Calculated properties

* a-Ta0.6Al0.4O1.8N0.2/GaN heterojunction: r²SCAN with hybrid band edges (remark: a learned potential made the glass; this method failed a lab check: barrier for electrons) electron tunneling barrier 1.331 eV
* SiGe(110) with a Ti5Ge3 overlayer: r²SCAN with HSE06 band edges barrier height Φ_Bn 0.44 eV, barrier height Φ_Bp 0.59 eV
* SiGe(001) with a TaNi2Ga overlayer: r²SCAN with HSE06 band edges (remark: this method failed its lab check) barrier height Φ_Bn 0.69 eV, barrier height Φ_Bp 0.34 eV
* ML SnSe supported on TiN(110): r²SCAN+rVV10 with HSE06 band edges (remark: the sheet didn't stay whole; this method failed a lab check: a barrier's change between two contacts, against spectra) barrier height Φ_Bn 0.714 eV, barrier height Φ_Bp 0.832 eV
* ML GaTe supported on W(111): r²SCAN+rVV10 with HSE06 band edges (remark: the sheet didn't stay whole; this method failed a lab check: a barrier's change between two contacts, against spectra) barrier height Φ_Bn 1.09 eV, barrier height Φ_Bp 1.032 eV
* PdCoO2(0001)/CaCO3(10-14) interface: r²SCAN+rVV10 with HSE06 band edges (remark: this method failed a lab check: a barrier's change between two metals on one substrate) barrier height Φ_Bn 2.60 eV, barrier height Φ_Bp 4.53 eV
* Pnma IrSi(011) on Pnma GeS(100): r²SCAN+rVV10 with HSE06 band edges (remark: this method failed a lab check: a barrier's change between two metals on one substrate) barrier height Φ_Bn 0.91 eV, barrier height Φ_Bp 0.78 eV
* Si(111) with a WN overlayer: r²SCAN with HSE06 band edges (remark: this method failed its lab check) barrier height Φ_Bn 0.66 eV, barrier height Φ_Bp 0.46 eV
* BAs(001) with a W overlayer: r²SCAN with HSE06 band edges (remark: this method failed a lab check: a barrier's change between two contacts on one III–V crystal; this method failed a lab check: a barrier's change between two nitrides or other such compounds on Si or Ge) barrier height Φ_Bn 1.24 eV, barrier height Φ_Bp 0.52 eV
* ML WSe2 supported on Al(111): r²SCAN+rVV10 with HSE06 band edges (remark: this method failed a lab check: a barrier's change between two contacts, against spectra) barrier height Φ_Bn 0.663 eV, barrier height Φ_Bp 1.086 eV
* Zn on c-BN(110): r²SCAN with HSE06 band edges (remark: this method failed its lab check) barrier height Φ_Bn 2.06 eV, barrier height Φ_Bp 3.72 eV
* Pnma Co2Si(001) on Pm-3m K3OI(100): r²SCAN+rVV10 with HSE06 band edges (remark: this method failed a lab check: a barrier's change between two metals on one substrate) barrier height Φ_Bn -0.14 eV, barrier height Φ_Bp 2.50 eV
* P63/mmc Cr2AlC(0001) on Ibam Ba2ZnSb2(010): r²SCAN+rVV10 with HSE06 band edges (remark: this method failed a lab check: a barrier's change between two metals on one substrate) barrier height Φ_Bn 0.08 eV, barrier height Φ_Bp 0.53 eV
* Nb(110) on HfSiO4(100) (zircon structure): r²SCAN+rVV10 with HSE06 band edges barrier height Φ_Bn 2.42 eV
* β-Ga2O3(100) with a Sc3CoC4 overlayer: r²SCAN with HSE06 band edges (remark: this method failed its lab check) barrier height Φ_Bn 0.04 eV, barrier height Φ_Bp 4.15 eV
* a-Tm0.9La0.1O1.5/Ga2AsSb heterojunction: r²SCAN with hybrid band edges (remark: a learned potential made the glass; this method failed its lab check; 4f levels left out) electron tunneling barrier 2.437 eV, hole tunneling barrier 2.782 eV
* P63/mcm Ti5Si3(10-10) on P21/c Mg3P2O8(011): r²SCAN+rVV10 with HSE06 band edges (remark: this method failed a lab check: a barrier's change between two metals on one substrate) barrier height Φ_Bn 1.82 eV, barrier height Φ_Bp 5.42 eV
* Ge(001) with an InP3 overlayer: r²SCAN with HSE06 band edges (remark: this method failed its lab check) barrier height Φ_Bn 0.40 eV, barrier height Φ_Bp 0.25 eV
* SiGe(110) with a PdIn overlayer: r²SCAN with HSE06 band edges (remark: this method failed its lab check) barrier height Φ_Bn 0.68 eV, barrier height Φ_Bp 0.35 eV
* Ta2Se(001)/HgCdTe2(001) [zincblende (100)] interface: r²SCAN+rVV10 with HSE06 band edges (remark: this method failed a lab check: a barrier's change between two metals on one substrate) barrier height Φ_Bn -0.45 eV, barrier height Φ_Bp 0.88 eV
* AcH2(111)/hexagonal CdSe(10-10) interface: r²SCAN+rVV10 with HSE06 band edges (remark: this method failed a lab check: a barrier's change between two metals on one substrate) barrier height Φ_Bn -0.31 eV, barrier height Φ_Bp 1.77 eV
* 3C-SiC(001) with a Ni2B overlayer: r²SCAN with HSE06 band edges (remark: this method failed its lab check) barrier height Φ_Bn 0.73 eV, barrier height Φ_Bp 1.49 eV
* O-terminated diamond(001) with a Ti3Cu4 overlayer: r²SCAN with HSE06 band edges (remark: this method failed its lab check) barrier height Φ_Bn 2.85 eV, barrier height Φ_Bp 2.45 eV
* In(101)/fluorite-structured CeO2(111): r²SCAN+rVV10 with HSE06 band edges barrier height Φ_Bn 0.81 eV
* Si(111) with a VH2 overlayer: r²SCAN with HSE06 band edges (remark: this method failed its lab check) barrier height Φ_Bn 0.32 eV, barrier height Φ_Bp 0.80 eV
* Si(110) with a Ni2Si overlayer, with segregated P: r²SCAN with HSE06 band edges (remark: this method failed its lab check) barrier height Φ_Bn 0.35 eV, barrier height Φ_Bp 0.77 eV
* diamond(111) with a NbN overlayer: r²SCAN with HSE06 band edges (remark: this method failed its lab check) barrier height Φ_Bn 4.27 eV, barrier height Φ_Bp 1.03 eV
* TiOs on InGaAs2(110): r²SCAN with HSE06 band edges (remark: this method failed its lab check) barrier height Φ_Bn -0.32 eV, barrier height Φ_Bp 0.84 eV
* Y(0001) on MgO(001) (rock salt structure): r²SCAN+rVV10 with HSE06 band edges barrier height Φ_Bn 2.02 eV
* GaAs(001) with a TaCr2 overlayer: r²SCAN with HSE06 band edges (remark: this method failed its lab check) barrier height Φ_Bn 0.60 eV, barrier height Φ_Bp 0.62 eV
* HfMo2 on SiGe(001): r²SCAN with HSE06 band edges (remark: this method failed its lab check) barrier height Φ_Bn 0.45 eV, barrier height Φ_Bp 0.59 eV
* ZrGe(010)/Si2N2O(110) interface: r²SCAN+rVV10 with HSE06 band edges (remark: this method failed a lab check: a barrier's change between two metals on one substrate) barrier height Φ_Bn 3.69 eV, barrier height Φ_Bp 2.96 eV